First-principles data

Crystal, Space group, Theory, Compression modulus [GPa]
PdAg, Fd-3m, r2SCAN meta-GGA, 143